* rhombohedral AsISr2 (11-20) in R-3m, rhombohedral, slab thickness = 18.2 Å: LDA EA 2.8 eV
* monoclinic Ag2CdGeSeTe3 (010) in Cm, monoclinic, slab thickness = 8.8 Å: r²SCAN EA 4.4 eV
* trigonal HgMgTe4Zn2 (11-20) in P3m1, trigonal, slab thickness = 4.4 Å: PBEsol EA 3.2 eV
* monoclinic PbSSeSn (010) in Cm, monoclinic, slab thickness = 6.3 Å: LDA EA 4.2 eV
* tetragonal Na4O5U (001) in I4/m, tetragonal, slab thickness = 4.6 Å: HSE06 EA 1.1 eV
* tetragonal CdMg2N2 (110) in I4/mmm, tetragonal, slab thickness = 4.4 Å: HSE03 (remark: doubtful: this k-mesh is coarse for a metal) EA 3.3 eV
* monoclinic Cs2Se4Sn2Sr (010) in C2/m, monoclinic, slab thickness = 4.2 Å: PBEsol (remark: doubtful: the cells may differ in a second way, such as a distortion that only some of them made, so their differences needn't come from the stated change) EA 3.0 eV
* B8 aluminum phosphide (11-20), slab thickness = 7.2 Å: r²SCAN EA 5.9 eV